DFT results

Na_i at the 90° Si-core Shockley partial in the basal plane of SiC [#186] (4H polytype, Burgers vector 1/3⟨1-100⟩, line along ⟨11-20⟩, glide plane (0001), core structure: glide set, with the double-period reconstruction, one defect per 12.3 Å of line) was studied in r²SCAN, where its d$_{NN}$(Na) at the dislocation core, q = +1 equals 2.17 Å, its Löwdin charge on Na at the dislocation core in charge state +1 equals 0.80 e, its distance from the dislocation core center to the most stable site, q = +1 equals 1.4 Å and its percentage excess in Voronoi volume, in the pristine core, at its preferred site in charge state +1 equals 5.0 %.